Computed values

monoclinic Ga2Ni3Co3Nb4 in Pm, #6 by DFT-HSE06 => average DOS within approximately ±0.4 eV of the Fermi level 0.751 states/eV per atom
monoclinic InAlCu4S6 in Cm, #8, +2% strain along [001], no Poisson relaxation by HLE17 => average DOS within approximately ±0.4 eV of the Fermi level 0.589 states/eV per atom
CuAsSe4 in C2/c by DFT-PBEsol => average DOS within approximately ±0.4 eV of the Fermi level 0.272 states/eV per atom, energy per atom referenced to the C2/m structure 95.70 meV/atom
monoclinic Mo2SnS8 in C2/m, #12 by r²SCAN-L => average DOS within approximately ±0.4 eV of the Fermi level 0.425 states/eV per atom
tetragonal Tl8RhU2 in P4/mmm, #123 by DFT-PBEsol => average DOS within approximately ±0.4 eV of the Fermi level 1.268 states/eV per atom, spin polarisation of the electronic states near the Fermi level 51.66 %, largest atomic spin magnetic moment 1.829 μ_B
Y3Ni4Pb4 in Immm by DFT-r2SCAN => average DOS within approximately ±0.4 eV of the Fermi level 0.646 states/eV per atom
tetragonal Pd5Ti2Zr in P4mm, #99 by DFT-r2SCAN => average DOS within approximately ±0.4 eV of the Fermi level 0.650 states/eV per atom, energy relative to the Imm2 ordering 10.03 meV/atom
monoclinic Nb10Ta in C2/m, #12, at 15 GPa by AM05 => average DOS within approximately ±0.4 eV of the Fermi level 1.304 states/eV per atom